Simulation summary

Crystal	Space group	System	Functional	Remark	Result
WGeSi	I4mm	-	GGA-PBEsol	-	DOS near EF (about ±0.2 eV) 0.161 states/eV per atom; mean Fermi velocity ⟨vF⟩ 4.933 10⁵ m/s; modulus of rigidity (Hill average) 167.4 GPa; E_VRH 397.7 GPa; elastic stiffness coefficient c11 385.7 GPa; elastic stiffness coefficient c12 137.2 GPa
Ru2Co3Si5(110) surface	P4/mmm	4.1 Å thick film	GGA-PBE	-	DOS near EF (about ±0.2 eV) 0.636 states/eV per atom
CoMn	Pm-3m	-	GGA-PBEsol	-	DOS near EF (about ±0.2 eV) 0.909 states/eV per atom; mean Fermi velocity ⟨vF⟩ 2.959 10⁵ m/s; spin polarisation of the electronic states near the Fermi level 80.34 %; largest atomic spin magnetic moment 2.733 Bohr magnetons
GeSi3C3Sn(11-20) surface	P3m1	5.0 Å thick film	revPBE	doubtful	DOS near EF (about ±0.2 eV) 0.268 states/eV per atom